- Hf2Pb3O7 in I4/mmm, keeping the Ba3Hf2O7 lattice: revPBE0 theoretical VBM–CBM gap 3.74 eV
- CoB in Pnma, -1.6% biaxial strain in the (001) plane: WC theoretical VBM–CBM gap 0.00 eV; vs measured: unstrained CoB (Pnma): band gap 0 eV (a metal, no gap)
- TlCaSbI4Br2 in C2: PET-MAD-S 1.6 (machine-learned potential) (remark: without LO-TO splitting) highest optical phonon frequency at Γ 193 1/cm
- ordered Sr0.5Ca0.5O in I41/amd: optB88-vdW theoretical VBM–CBM gap 3.45 eV
- Hg4MgSe4Te in I-4m2, +3.6% biaxial (001) strain at constant perpendicular cell length: HISS+SOC theoretical direct band gap 0.278 eV, energy difference ΔE with respect to the unstrained lattice 25.14 meV/atom, average in-plane normal stress (+ tensile, − compressive) 3.554 GPa
- ZrCu2SiGe in Cmcm: HSE06 theoretical VBM–CBM gap 0.00 eV
- VNaK2O8 in I-42m: PBEsol average volume per atom 13.2 Å3/atom
- CoRuNb2 in P4/mmm: PBEsol compression modulus 238 GPa